Relaxed structures from a DFT study of B on Si's site next to O on N's site in Si2N2O (Cmc21)

They can include metastable forms, forms that only their symmetry keeps from distorting, and reference structures, such as a clean host or a free molecule. Many lattices were held, and may come from another functional. Learned potentials proposed many of the starting structures, and made any amorphous part.

A supercell with the defect (1 B, 63 N, 33 O and 63 Si atoms, charge +1, net moment 1 μB), relaxed in HSE06:
160
Lattice="4.4423 8.2515 -9.7118 -4.4423 -8.2515 -9.7118 -13.327 -2.7505 0" pbc="T T T"
N -1.909 -0.641 -18.759
Si -11.749 -3.58 -16.999
Si -10.493 -0.829 -17.016
Si -7.329 -0.836 -16.995
Si -1.564 -0.779 -17.041
O -13.332 -3.881 -16.792
O -8.914 -1.145 -16.819
N -2.499 -2.022 -16.285
N -1.942 0.721 -16.279
N -11.384 -2.076 -16.242
N -6.425 -2.085 -16.224
N -6.948 0.671 -16.235
Si -10.443 -4.681 -14.561
Si -11.75 -1.93 -14.571
Si -6.024 -1.928 -14.559
Si -2.87 -1.901 -14.598
Si -10.459 0.818 -14.579
Si -7.316 0.823 -14.562
Si -1.571 0.844 -14.588
Si -7.288 -4.689 -14.541
O -4.448 -1.606 -14.35
O -8.864 -4.394 -14.307
O -8.891 1.147 -14.326
O 0.003 1.143 -14.343
N -10.801 -6.193 -13.796
N -11.361 -3.434 -13.813
N -6.388 -3.439 -13.783
N -2.49 -3.409 -13.835
N -10.833 -0.684 -13.815
N -6.94 -0.685 -13.802
N -1.953 -0.662 -13.833
N -6.395 2.069 -13.812
N -2.486 2.08 -13.815
Si -2.859 -3.559 -12.159
Si -1.568 -0.817 -12.158
Si 1.549 4.64 -12.158
Si -10.447 -6.344 -12.12
Si -7.308 -6.315 -12.084
Si -11.748 -3.583 -12.145
Si -5.998 -3.578 -12.115
Si -10.458 -0.834 -12.144
Si -7.314 -0.83 -12.131
Si -6.006 1.914 -12.143
Si -2.864 1.922 -12.143
Si -1.59 4.675 -12.129
O -13.323 -3.901 -11.922
O -4.428 -3.892 -11.897
O -8.887 -1.145 -11.892
O -4.436 1.591 -11.91
O -0.015 4.348 -11.892
O -8.853 -6.696 -11.829
N -15.277 -7.561 -11.4
N -11.38 -7.575 -11.372
N -10.822 -4.829 -11.387
N -11.377 -2.075 -11.385
N -6.405 -2.082 -11.365
N -2.49 -2.057 -11.396
N -10.838 0.678 -11.391
N -6.929 0.677 -11.379
N -1.937 0.685 -11.389
N -6.373 3.429 -11.386
N -2.506 3.431 -11.378
N 1.942 6.165 -11.402
N -6.882 -4.856 -11.317
B -5.76 -7.862 -9.857
Si -16.258 -10.193 -9.739
Si -14.937 -7.43 -9.721
Si -11.771 -7.435 -9.702
Si -10.478 -4.67 -9.71
Si -7.327 -4.634 -9.664
Si -11.756 -1.916 -9.715
Si -6.012 -1.908 -9.699
Si -2.866 -1.911 -9.723
Si -10.454 0.83 -9.719
Si -7.308 0.833 -9.709
Si -1.57 0.834 -9.715
Si -6.012 3.581 -9.71
Si -2.872 3.579 -9.704
Si -1.574 6.327 -9.701
Si 1.566 6.328 -9.726
O -4.576 -7.246 -9.625
O -13.355 -7.171 -9.459
O -8.902 -4.335 -9.494
O -4.439 -1.59 -9.479
O -8.883 1.158 -9.485
O 0.001 1.16 -9.472
O -4.443 3.907 -9.455
O 0.007 6.662 -9.479
N -15.403 -8.922 -8.961
N -10.859 -6.177 -8.954
N -11.39 -3.425 -8.957
N -2.502 -3.42 -8.965
N -10.833 -0.671 -8.96
N -1.944 -0.674 -8.957
N -6.389 2.076 -8.952
N -6.955 4.822 -8.968
N 1.959 4.838 -8.969
N -11.366 -8.932 -8.945
O -7.032 -6.051 -8.866
N -6.388 -3.414 -8.931
N -6.936 -0.67 -8.946
N -2.494 2.072 -8.949
N -1.943 4.818 -8.945
Si -10.479 -6.333 -7.284
Si -7.336 -6.286 -7.265
Si -11.757 -3.571 -7.283
Si -6.014 -3.557 -7.259
Si -2.874 -3.577 -7.294
Si -10.457 -0.814 -7.288
Si -7.313 -0.816 -7.274
Si -1.573 -0.828 -7.287
Si -6.013 1.925 -7.28
Si -2.866 1.92 -7.278
Si -1.572 4.669 -7.271
Si 1.582 4.697 -7.293
O -8.897 -6.65 -7.063
O -13.329 -3.892 -7.033
O -4.445 -3.894 -7.035
O -8.886 -1.138 -7.04
O -4.439 1.611 -7.034
O 0.01 4.38 -7.043
N -15.283 -7.573 -6.538
N -10.836 -4.82 -6.531
N -6.945 -4.795 -6.51
N -11.381 -2.059 -6.534
N -6.387 -2.052 -6.513
N -2.499 -2.071 -6.536
N -10.822 0.703 -6.539
N -6.934 0.688 -6.518
N -1.954 0.674 -6.514
N -6.388 3.433 -6.521
N -2.464 3.409 -6.497
Si -10.455 -4.68 -4.862
Si -11.739 -1.915 -4.861
Si -2.885 -1.937 -4.874
Si -10.448 0.845 -4.865
Si -1.556 0.817 -4.854
Si -7.313 -4.66 -4.839
Si -6.02 -1.911 -4.842
Si -7.305 0.833 -4.845
O -8.887 -4.357 -4.605
O -4.443 -1.592 -4.603
O 0.01 1.133 -4.596
O -8.876 1.165 -4.609
N -11.364 -3.426 -4.11
N -6.395 -3.418 -4.088
N -2.503 -3.438 -4.109
N -10.827 -0.666 -4.11
N -6.94 -0.674 -4.086
N -1.938 -0.7 -4.11
N -2.455 2.048 -4.031
Si -1.53 -0.948 -2.487
Si -11.708 -3.577 -2.442
Si -10.458 -0.816 -2.437
Si -7.318 -0.83 -2.418
O -13.297 -3.895 -2.192
O -8.891 -1.15 -2.181
N -11.389 -2.063 -1.687
N -6.393 -2.07 -1.66
N -1.926 0.572 -1.561
